Calculated properties

According to r2SCAN meta-GGA, phosphorus at the tellurium position (site 1 of 2) in Ag₂Ga₂STe₃ (C2) (site fraction 1/12) has a net spin moment of the cell of 1 μB and a largest spin moment on one atom of 0.275 μB.

According to DFT (PBEsol), iridium at the tin position in cubic tin(II) telluride (site fraction 1/16) (remark: doubtful) has a net spin moment of the cell of 0.996 μB and a largest spin moment on one atom of 0.249 μB.

According to r2SCAN meta-GGA, niobium at the zinc position in zinc peroxide (ZnO₂) (Pa3̄) (site fraction 1/8) has a net spin moment of the cell of 3 μB and a largest spin moment on one atom of 0.602 μB.

At the DFT (PBEsol) level, Cd substituting for Tl in TlSbP2S6 (P21) (1 in 4) shows a net spin moment of the cell of 1 μB and a largest spin moment on one atom of 0.264 μB.

According to DFT-LDA, molybdenum at the tin position in SnSb₂Te₄ (R3̄m) (site fraction 1/4) (remark: doubtful: the moment doesn't fit the electron count, so bands are partly filled on this k-mesh) has a net spin moment of the cell of 2.379 μB and a largest spin moment on one atom of 1.833 μB.

At the r2SCAN meta-GGA level, copper at the bismuth position in rhombohedral BiAlO₃ (R3c) (site fraction 1/8) shows a net spin moment of the cell of 2 μB and a largest spin moment on one atom of 0.844 μB.

According to DFT (PBEsol), a neutral Zn vacancy in ZnTiO3 (P-1) (30-atom cell) has a net spin moment of the cell of 2 μB and a largest spin moment on one atom of 0.305 μB.

At the WC level, cobalt at the calcium position in fluorite calcium fluoride (site fraction 1/8) shows a net spin moment of the cell of 3 μB and a largest spin moment on one atom of 2.640 μB.

At the DFT (PBEsol) level, nitrogen at the oxygen position (site 2 of 2) in barium tin oxide (BaSnO₃) (I4/mcm) (site fraction 1/18) shows a net spin moment of the cell of 1 μB and a largest spin moment on one atom of 0.512 μB.

According to MS1, a neutral gallium vacancy (site 2 of 6) in Ga₈N₇P (Cm) (32-atom simulation cell) has a net spin moment of the cell of 1 μB and a largest spin moment on one atom of 0.268 μB.

According to DFT-LDA, N substituting for C (site 6 of 7) in Ti2Si5C7 (R3m) (14.3% N) (remark: doubtful) has a net spin moment of the cell of 0.136 μB and a largest spin moment on one atom of 0.128 μB.

According to BEEF-vdW, Ti substituting for V in Ta2VO6 (P42/mnm) (1 in 4) (remark: not the ground state) has a net spin moment of the cell of 10.97 μB and a largest spin moment on one atom of 2.392 μB.

At the r2SCAN+rVV10 level, a neutral O interstitial in Sr4HfCoO8 (Cmmm) (28-atom cell) shows a net spin moment of the cell of 2 μB and a largest spin moment on one atom of 0.838 μB.

At the SOGGA level, tantalum at the hafnium position in HfNb₃O₆ (R3̄) (site fraction 1/4) (remark: doubtful: the moment doesn't fit the electron count, so bands are partly filled on this k-mesh) shows a net spin moment of the cell of 0.836 μB and a largest spin moment on one atom of 0.091 μB.

At the DFT (PBEsol) level, a neutral thorium vacancy in ThZrTiO₆ (Cm) (36-atom simulation cell) shows a net spin moment of the cell of 4 μB and a largest spin moment on one atom of 0.517 μB.

At the WC level, gallium at the beryllium position in Be₃ZnTe₄ (P4̄3m) (site fraction 1/12) shows a net spin moment of the cell of 0.925 μB and a largest spin moment on one atom of 0.181 μB.

According to r2SCAN+D3(BJ)-ATM, lithium at the indium position in hexagonal indium(III) nitride (site fraction 1/18) (remark: doubtful: the moment doesn't fit the electron count, so bands are partly filled on this k-mesh) has a net spin moment of the cell of 1.778 μB and a largest spin moment on one atom of 0.282 μB.

At the DFT (PBEsol) level, gold at the molybdenum position (site 1 of 2) in β-magnesium molybdate (site fraction 1/4) shows a net spin moment of the cell of 3 μB and a largest spin moment on one atom of 0.667 μB.

At the EV93 level, magnesium at the silicon position in alpha-quartz silicon dioxide (site fraction 1/9) shows a net spin moment of the cell of 2.002 μB and a largest spin moment on one atom of 0.389 μB.

At the r2SCAN meta-GGA level, a neutral antimony vacancy in B₄PAsSb₂ (I4̄2m) (32-atom simulation cell) shows a net spin moment of the cell of 0.999 μB and a largest spin moment on one atom of 0.109 μB.

At the r2SCAN meta-GGA level, Cd substituting for Al (site 2 of 2) in GaAl3N4 (P-4m2) (1 in 24) shows a net spin moment of the cell of 1 μB and a largest spin moment on one atom of 0.166 μB.

According to DFT (PBEsol), Ge substituting for Bi in BaBi2Al2O7 (R32) (1 in 8) has a net spin moment of the cell of 1 μB and a largest spin moment on one atom of 0.117 μB.

According to TM, a neutral H interstitial in BaRhO6I (P312) (27-atom cell) has a net spin moment of the cell of 1 μB and a largest spin moment on one atom of 0.130 μB.

According to GAM, cesium at the barium position in Ba₂CaF₆ (Immm) (site fraction 1/8) has a net spin moment of the cell of 1 μB and a largest spin moment on one atom of 0.131 μB.

According to LMBJ, a neutral thallium vacancy (site 2 of 2) in CsRbTl₂I₄ (P2/m) (32-atom simulation cell) has a net spin moment of the cell of 1 μB and a largest spin moment on one atom of 0.105 μB.

At the DFT (PBEsol) level, hafnium at the tantalum position in wolframite-type scandium tantalate (site fraction 1/4) shows a net spin moment of the cell of 0.996 μB and a largest spin moment on one atom of 0.115 μB.

At the LDA+U level, a neutral magnesium vacancy (site 2 of 2) in magnesium chromate (MgCrO₄) (C2/m) (24-atom simulation cell) shows a net spin moment of the cell of 2 μB and a largest spin moment on one atom of 0.422 μB.

At the DFT (PBEsol) level, chlorine at the oxygen position in CdCoC₂O₆ (R3̄) (site fraction 1/24) shows a net spin moment of the cell of 11 μB and a largest spin moment on one atom of 2.492 μB.

At the r2SCAN meta-GGA level, gold at the cadmium position in CdGe₂O₅ (P1̄) (site fraction 1/4) shows a net spin moment of the cell of 1 μB and a largest spin moment on one atom of 0.533 μB.

At the r2SCAN+rVV10 level, a neutral In-on-P antisite (site 5 of 5) in In2Al6P5As3 (P3m1) (48-atom cell) (remark: doubtful: the moment doesn't fit the electron count, so bands are partly filled on this k-mesh) shows a net spin moment of the cell of 1.793 μB and a largest spin moment on one atom of 0.249 μB.

According to DFT (PBEsol), oxygen at the chlorine position in cesium sodium bismuth chloride (Cs₂NaBiCl₆) (Fm3̄m) (site fraction 1/18) has a net spin moment of the cell of 1 μB and a largest spin moment on one atom of 0.283 μB.

According to r2SCAN meta-GGA, arsenic at the sulfur position (6-fold site) in RbKAu₂S₂ (Amm2) (site fraction 1/8) has a net spin moment of the cell of 1 μB and a largest spin moment on one atom of 0.338 μB.